| formula | space group | case | theory | result |
|---|---|---|---|---|
| CaClI | C2/m | - | HSE06+D3 | softest optical mode frequency at q = 0 (negative if unstable) 43.87 cm-1 |
| RuAl<sub>2</sub> | Fm-3m, no. 225 | - | hybrid DFT (HSE06) | softest optical mode frequency at q = 0 (negative if unstable) 253.7 cm-1 |
| Cs<sub>2</sub>H<sub>2</sub>S | C2/c, no. 15 | - | DFT-LDA | softest optical mode frequency at q = 0 (negative if unstable) 27.79 cm-1 |
| Sr<sub>2</sub>MnO<sub>3</sub> | Immm, no. 71 | uniaxially strained by +0.5% along [010] | DFT (r2SCAN) | softest optical mode frequency at q = 0 (negative if unstable) 124.6 cm-1 |
| CuTlSe<sub>2</sub> | I-42d, no. 122 | with the lattice vectors of CuInSe<sub>2</sub> | DFT (PBEsol) | softest optical mode frequency at q = 0 (negative if unstable) 39.86 cm-1 |
| WRuCo<sub>2</sub> | P4/mmm, no. 123 | - | DFT (PBEsol) | softest optical mode frequency at q = 0 (negative if unstable) 130.4 cm-1 |
| ordered CdS<sub>0.4</sub>Se<sub>0.2</sub>Te<sub>0.4</sub> | R3m, no. 160 | - | DFT (r2SCAN) | softest optical mode frequency at q = 0 (negative if unstable) 22.23 cm-1; average lattice thermal conductivity at room temperature 3.154 W m-1 K-1; basal-plane (⊥ c) lattice thermal conductivity at room temperature 3.578 W m-1 K-1; isotopically pure lattice thermal conductivity κ<sub>pure</sub> at room temperature, averaged over x, y and z 3.194 W m-1 K-1 |
| SrAgSb | P63/mmc | - | DFT (PBEsol) | softest optical mode frequency at q = 0 (negative if unstable) 29.99 cm-1 |
| InGa4As4P | Imm2 | - | PET-MAD-S 1.6 (machine-learned potential) | softest optical mode frequency at q = 0 (negative if unstable) 51.71 cm-1; average lattice thermal conductivity at room temperature 17.35 W m-1 K-1; isotopically pure lattice thermal conductivity κ<sub>pure</sub> at room temperature, averaged over x, y and z 17.55 W m-1 K-1 |
| Sr<sub>6</sub>AsN | C2/m, no. 12 | - | hybrid DFT (HSE06) | softest optical mode frequency at q = 0 (negative if unstable) 53.31 cm-1 |
| InAlSe3 | Cc | - | DFT-LDA | softest optical mode frequency at q = 0 (negative if unstable) 47.80 cm-1 |
| monoclinic NO<sub>2</sub> | - | - | rVV10 | softest optical mode frequency at q = 0 (negative if unstable) 44.69 cm-1 |
| NaBeAs | P-6m2, no. 187 | - | hybrid DFT (HSE06) | softest optical mode frequency at q = 0 (negative if unstable) 122.7 cm-1 |
| orthorhombic Ti3CuB4 | Pmmm, #47 | - | DFT (PBEsol) | softest optical mode frequency at q = 0 (negative if unstable) 182.7 cm-1; λ<sub>ep</sub> 0.338; mean free path of electrons at room temperature 10.12 nm |
| Mg<sub>2</sub>Sc<sub>6</sub>N | Fm-3m, no. 225 | - | MACE-MPA-0 (machine-learned potential) | softest optical mode frequency at q = 0 (negative if unstable) 45.28 cm-1 |
| Ca<sub>2</sub>CuIn | P4/mmm, no. 123 | - | PET-OMat-S (machine-learned potential) | softest optical mode frequency at q = 0 (negative if unstable) 82.54 cm-1 |
| Ba2SrLa3Ca6 | I4mm | +3% biaxial strain in the (110) plane | DFT (r2SCAN) | softest optical mode frequency at q = 0 (negative if unstable) 40.73 cm-1 |
| Ca<sub>3</sub>N<sub>2</sub> | P6<sub>3</sub>/mmc, no. 194 | - | PET-OMAD-S (machine-learned potential) | softest optical mode frequency at q = 0 (negative if unstable) 87.05 cm-1 |
| BaHfV<sub>2</sub>O<sub>8</sub> | P-3m1, no. 164 | - | BEEF-vdW | softest optical mode frequency at q = 0 (negative if unstable) 19.06 cm-1 |
| V<sub>3</sub>MoSi<sub>2</sub> | Fmm2, no. 42 | - | MACE-MPA-0 (machine-learned potential) | softest optical mode frequency at q = 0 (negative if unstable) 57.62 cm-1 |
| Mo<sub>4</sub>GeC<sub>2</sub>Sb | P-6m2, no. 187 | - | DFT (PBEsol) | softest optical mode frequency at q = 0 (negative if unstable) 57.13 cm-1 |
| ScRbO2 | P63/mmc | - | r²SCAN+D3(BJ)-ATM | softest optical mode frequency at q = 0 (negative if unstable) -109.8 cm-1; direction-averaged optical dielectric constant 3.647; n<sub>avg</sub> (long-wavelength limit, mean over directions) 1.910 |
| BaPdSn | P6<sub>3</sub>/mmc, no. 194 | - | DFT (r2SCAN) | softest optical mode frequency at q = 0 (negative if unstable) 45.98 cm-1 |
| W<sub>4</sub>MoAl | P4/mmm, no. 123 | - | DFT (PBEsol) | softest optical mode frequency at q = 0 (negative if unstable) 68.32 cm-1; basal-plane resistivity due to electron-phonon scattering at room temperature 65.72 uOhm cm; phonon-induced electrical resistivity in the c direction at room temperature 148.1 uOhm cm; λ<sub>ep</sub> 1.063; mean free path of electrons at room temperature 1.693 nm |
| BaIrGe<sub>2</sub> | R-3m, no. 166 | - | DFT-LDA | softest optical mode frequency at q = 0 (negative if unstable) 70.27 cm-1 |
| Ba<sub>2</sub>AlNbO<sub>6</sub> | Fm-3m, no. 225 | uniaxially strained by -1.2% along [111] | DFT (PBEsol) | softest optical mode frequency at q = 0 (negative if unstable) 133.8 cm-1; direction-averaged optical dielectric constant 4.951; n<sub>avg</sub> (long-wavelength limit, mean over directions) 2.225; optical anisotropy Δn (n<sub>e</sub> − n<sub>o</sub>) -0.005 |
| CsGaH4 | F-43m | - | DFT (r2SCAN) | softest optical mode frequency at q = 0 (negative if unstable) 73.15 cm-1; direction-averaged optical dielectric constant 2.489; n<sub>avg</sub> (long-wavelength limit, mean over directions) 1.578; optical anisotropy Δn (n<sub>e</sub> − n<sub>o</sub>) 0.000 |
| ordered Mg<sub>0.5</sub>Zn<sub>0.5</sub>S<sub>0.75</sub>Te<sub>0.25</sub> | Cmmm, no. 65 | with the lattice vectors of Mg<sub>2</sub>Cd<sub>2</sub>S<sub>3</sub>Te | DFT (r2SCAN) | softest optical mode frequency at q = 0 (negative if unstable) -137.8 cm-1 |
| Rb2TeCl4I2 | I4/m | - | DFT (r2SCAN) | softest optical mode frequency at q = 0 (negative if unstable) 30.88 cm-1; direction-averaged optical dielectric constant 3.551; n<sub>avg</sub> (long-wavelength limit, mean over directions) 1.884; optical anisotropy Δn (n<sub>e</sub> − n<sub>o</sub>) 0.270 |
| NaZnP | P6<sub>3</sub>/mmc, no. 194 | - | MACE-MPA-0 (machine-learned potential) | softest optical mode frequency at q = 0 (negative if unstable) 60.48 cm-1 |
| PdIn | Pm-3m | -1% biaxial strain in the (111) plane | DFT-LDA | softest optical mode frequency at q = 0 (negative if unstable) 141.3 cm-1 |
| Zn2LaAs2 | P-3m1 | - | hybrid DFT (HSE06) | softest optical mode frequency at q = 0 (negative if unstable) 80.90 cm-1 |